Computed values

When a Zn atom (bonded to 4 O; 3.98 Å from the defect) at an O vacancy holding one H (charge +1; as H on metal; the missing O was bonded to 1 In, 1 Ga and 1 Zn; nearest metals Zn at 2.0 Å, Ga at 2.0 Å, In at 2.5 Å, Ga at 2.7 Å and Ga at 3.1 Å) in InGaZnO4 with an amorphous structure is calculated with HSE06 on r2SCAN geometries (remark: such values missed their lab check; a learned potential made the glass), the electric quadrupole interaction constant C_Q(⁶⁷Zn) is 20.2 MHz.

When a Zn atom (bonded to 4 O; 3.88 Å from the defect) at an O vacancy (charge 0; the missing O was bonded to 1 In and 3 Zn; nearest metals Zn at 1.6 Å, Zn at 1.7 Å, In at 2.2 Å, Zn at 2.6 Å and Zn at 3.1 Å) in amorphous In-Zn oxide (In:Zn = 1:5) is calculated with HSE06 on r2SCAN geometries (remark: such values missed their lab check; a learned potential made the glass; the sign means little, as η is near 1), the electric quadrupole interaction constant C_Q(⁶⁷Zn) is -15.8 MHz.

We ran r2SCAN meta-GGA on a Zn atom (bonded to 4 O; 3.23 Å from the defect) at interstitial H (charge +1; as a hydroxyl; nearest metals In at 2.5 Å, In at 2.6 Å, In at 2.9 Å, In at 3.2 Å and Zn at 3.2 Å) in amorphous In-Zn mixed oxide with a molar In-to-Zn ratio of 1:1 (remark: such values missed their lab check; a learned potential made the glass; includes a lasting rearrangement of the glass) and found that its electric quadrupole interaction constant C_Q(⁶⁷Zn) is -14.7 MHz and its electric field gradient asymmetry parameter is 0.69.

When a Zn atom (bonded to 4 O; 3.40 Å from the defect) at interstitial H (charge -1; as H on metal; nearest metals Zn at 1.7 Å, In at 2.0 Å, Zn at 2.4 Å, Zn at 3.1 Å and Ga at 3.3 Å) in amorphous mixed oxide of indium, gallium and zinc in the atomic proportions 1:1:4 is calculated with LAK on r2SCAN geometries (remark: such values missed their lab check; a learned potential made the glass; usually not the lowest form at this charge), the electric quadrupole interaction constant C_Q(⁶⁷Zn) is 33.8 MHz.

We ran r2SCAN meta-GGA on a Zn atom (bonded to 4 O; 2.34 Å from the defect) at interstitial H (charge +1; as a hydroxyl; nearest metals Zn at 2.3 Å, Zn at 2.4 Å, Zn at 2.8 Å, In at 2.9 Å and Zn at 2.9 Å) in amorphous mixed oxide of indium, gallium and zinc in the atomic proportions 4:2:3 (remark: such values missed their lab check; a learned potential made the glass) and found that its electric quadrupole interaction constant C_Q(⁶⁷Zn) is 10.4 MHz and its electric field gradient asymmetry parameter is 0.85.

When a Zn atom (bonded to 4 O; 3.54 Å from the defect) at interstitial H (charge +1; as a hydroxyl; nearest metals Zn at 2.6 Å, In at 2.7 Å, Zn at 2.8 Å, In at 2.9 Å and In at 3.2 Å) in amorphous In-Zn mixed oxide with a molar In-to-Zn ratio of 5:1 is calculated with HSE06 on r2SCAN geometries (remark: such values missed their lab check; a learned potential made the glass; the sign means little, as η is near 1), the electric quadrupole interaction constant C_Q(⁶⁷Zn) is 10.5 MHz.

We ran LAK on r2SCAN geometries on a Zn atom (bonded to 4 O; 3.72 Å from the defect) at an O vacancy holding two H (charge +2; as one H on metal and a hydroxyl; the missing O was bonded to 4 Zn; nearest metals Zn at 2.1 Å, Zn at 2.2 Å, Zn at 2.3 Å, Zn at 2.8 Å and Zn at 3.7 Å) in amorphous Ga-Zn oxide (Ga:Zn = 1:5) (remark: such values missed their lab check; a learned potential made the glass) and found that its electric quadrupole interaction constant C_Q(⁶⁷Zn) is 21.2 MHz.

We ran LAK on r2SCAN geometries on a Zn atom (bonded to 4 O; 2.50 Å from the defect) at interstitial H (charge +1; as a hydroxyl; nearest metals Zn at 2.4 Å, Zn at 2.5 Å, In at 2.6 Å, Zn at 2.7 Å and Zn at 3.0 Å) in amorphous mixed oxide of indium, gallium and zinc in the atomic proportions 1:3:2 (remark: such values missed their lab check; a learned potential made the glass) and found that its electric quadrupole interaction constant C_Q(⁶⁷Zn) is -20.9 MHz.